DFT results

With HSE06 on r²SCAN+rVV10 geometries, we obtain for antipolar orthorhombic ZrO2 (space group Pbca) with substitutional tin at 3.12% of cation sites and charge-uncompensated vacancies at 1.56% of O sites (fully relaxed, single Zr31SnO63 SQS) (remark: not checked against measurements) a shift of the highest occupied level from its position in the polar Pca2_1 phase, using anion alignment of 0.04 eV and a CBM relative to the polar Pca21 phase's CBM, anion-aligned of -0.04 eV. With HSE06 on r²SCAN+rVV10 geometries, we obtain for the antipolar Pbca phase of HfO2 with 3.12% cation-site Gd and 1.56% anion-site F substitution (fully relaxed, single Hf31GdO63F SQS) (remark: not checked against measurements; 4f levels left out) a shift of the highest occupied level from its position in the polar Pca2_1 phase, using anion alignment of -0.12 eV and a CBM relative to the polar Pca21 phase's CBM, anion-aligned of -0.20 eV. With HSE06 on r²SCAN+rVV10 geometries, we obtain for tetragonal (P42/nmc) HfO2 with Al on 12.5% of the cation sites and compensating vacancies on 3.12% of the O sites, with the dopants clustered on neighbouring sites (no external stress, supercell composition Hf28Al4O62) (remark: not checked against measurements; the tetragonal cell is distorted, and is tetragonal only on average) a shift of the highest occupied level from its position in the polar Pca2_1 phase, using anion alignment of -0.07 eV and a CBM relative to the polar Pca21 phase's CBM, anion-aligned of 0.37 eV. With HSE06 on r²SCAN+rVV10 geometries, we obtain for tetragonal (P42/nmc) Hf0.5Zr0.5O2 with Ti on 6.25% of the cation sites (stress-free, one quasi-random Hf15Zr15Ti2O64 cell) (remark: not checked against measurements) a shift of the highest occupied level from its position in the polar Pca2_1 phase, using anion alignment of -0.15 eV and a CBM relative to the polar Pca21 phase's CBM, anion-aligned of 0.32 eV. With HSE06 on r²SCAN+rVV10 geometries, we obtain for Hf0.5Zr0.5O2 in the tetragonal P42/nmc phase with 12.5% tellurium substitution on the cation sublattice (fully relaxed, single Hf14Zr14Te4O64 SQS) (remark: not checked against measurements; the tetragonal cell is distorted, and is tetragonal only on average) a shift of the highest occupied level from its position in the polar Pca2_1 phase, using anion alignment of -0.33 eV and a CBM relative to the polar Pca21 phase's CBM, anion-aligned of -0.20 eV. With HSE06 on r²SCAN+rVV10 geometries, we obtain for monoclinic (P21/c) Hf0.5Zr0.5O2 with Al on 6.25% of the cation sites, compensating vacancies on 1.56% of the O sites and uncompensated vacancies on 3.12% of the O sites (stress-free, one quasi-random Hf15Zr15Al2O61 cell) (remark: not checked against measurements) a shift of the highest occupied level from its position in the polar Pca2_1 phase, using anion alignment of 0.36 eV and a CBM relative to the polar Pca21 phase's CBM, anion-aligned of -0.11 eV. Calculations on monoclinic (P21/c) HfO2 with Y on 3.12% of the cation sites, Gd on 3.12% of the cation sites and compensating vacancies on 1.56% of the O sites (stress-free, one quasi-random Hf30YGdO63 cell) with HSE06 on r²SCAN+rVV10 geometries (remark: not checked against measurements; 4f levels left out) yield a shift of the highest occupied level from its position in the polar Pca2_1 phase, using anion alignment of 0.03 eV and a CBM relative to the polar Pca21 phase's CBM, anion-aligned of 0.17 eV. With HSE06 on r²SCAN+rVV10 geometries, we obtain for antipolar orthorhombic (Pbca) HfO2 with Sc on 12.5% of the cation sites and compensating vacancies on 3.12% of the O sites (stress-free, one quasi-random Hf28Sc4O62 cell) (remark: not checked against measurements) a shift of the highest occupied level from its position in the polar Pca2_1 phase, using anion alignment of -0.10 eV and a CBM relative to the polar Pca21 phase's CBM, anion-aligned of -0.14 eV. With HSE06 on r²SCAN+rVV10 geometries, we obtain for N-doped tetragonal (P42/nmc) HfO2 with N on 3.12% of anion sites and charge-compensating O vacancies on 1.56% of O sites (no external stress, supercell composition Hf32O61N2) (remark: not checked against measurements; the tetragonal cell is distorted, and is tetragonal only on average) a shift of the highest occupied level from its position in the polar Pca2_1 phase, using anion alignment of 0.15 eV and a CBM relative to the polar Pca21 phase's CBM, anion-aligned of 0.75 eV. With HSE06 on r²SCAN+rVV10 geometries, we obtain for a Pbcn-phase HfO2 supercell with substitutional doping of 6.25 Sc per 100 cations and 3.12 F per 100 anions (fully relaxed, single Hf30Sc2O62F2 SQS) (remark: not checked against measurements) a shift of the highest occupied level from its position in the polar Pca2_1 phase, using anion alignment of -0.38 eV and a CBM relative to the polar Pca21 phase's CBM, anion-aligned of 0.04 eV. With HSE06 on r²SCAN+rVV10 geometries, we obtain for antipolar Pbca-ZrO2 with 18.8% of the host cations replaced by samarium and 4.69% of the oxygen sites left vacant to compensate (fully relaxed, single Zr26Sm6O61 SQS) (remark: not checked against measurements; the polar phase is strongly distorted; a more distorted form of the stress-free antipolar phase is lower; 4f levels left out) a shift of the highest occupied level from its position in the polar Pca2_1 phase, using anion alignment of -0.11 eV and a CBM relative to the polar Pca21 phase's CBM, anion-aligned of -0.11 eV. Calculations on Gd,Ti-codoped m-HfO2 (P21/c), 12.5% Gd and 6.25% Ti per cation site, compensating V_O on 3.12% of O sites (fully relaxed, single Hf26Gd4Ti2O62 SQS) with HSE06 on r²SCAN+rVV10 geometries (remark: not checked against measurements; the polar phase is strongly distorted; 4f levels left out) yield a shift of the highest occupied level from its position in the polar Pca2_1 phase, using anion alignment of 0.03 eV and a CBM relative to the polar Pca21 phase's CBM, anion-aligned of -0.03 eV. With HSE06 on r²SCAN+rVV10 geometries, we obtain for antipolar orthorhombic (Pbca) Hf0.5Zr0.5O2 doped with 9.38 cat.% Ge (fully relaxed, single Zr15Hf14Ge3O64 SQS) (remark: not checked against measurements) a shift of the highest occupied level from its position in the polar Pca2_1 phase, using anion alignment of 0.19 eV and a CBM relative to the polar Pca21 phase's CBM, anion-aligned of -0.41 eV. With HSE06 on r²SCAN+rVV10 geometries, we obtain for Al,Ti-codoped m-Hf0.5Zr0.5O2 (P21/c), 12.5% Al and 6.25% Ti per cation site, compensating V_O on 3.12% of O sites (fully relaxed, single Hf13Zr13Al4Ti2O62 SQS) (remark: not checked against measurements; a more distorted form of the stress-free polar phase is lower) a shift of the highest occupied level from its position in the polar Pca2_1 phase, using anion alignment of -0.04 eV and a CBM relative to the polar Pca21 phase's CBM, anion-aligned of 0.12 eV. With HSE06 on r²SCAN+rVV10 geometries, we obtain for non-polar orthorhombic (Pbcn) HfO2 with Y on 6.25% of the cation sites, Ce on 3.12% of the cation sites and compensating vacancies on 1.56% of the O sites (stress-free, one quasi-random Hf29Y2CeO63 cell) (remark: not checked against measurements) a shift of the highest occupied level from its position in the polar Pca2_1 phase, using anion alignment of -0.29 eV and a CBM relative to the polar Pca21 phase's CBM, anion-aligned of 0.21 eV. Calculations on t-ZrO2:Al (P42/nmc) with 18.8% Al on the cation sublattice and 4.69% charge-compensating V_O on the O sublattice (fully relaxed, single Zr26Al6O61 SQS) with HSE06 on r²SCAN+rVV10 geometries (remark: not checked against measurements; the polar phase is strongly distorted; the tetragonal cell is distorted, and is tetragonal only on average) yield a shift of the highest occupied level from its position in the polar Pca2_1 phase, using anion alignment of -0.02 eV and a CBM relative to the polar Pca21 phase's CBM, anion-aligned of 0.04 eV.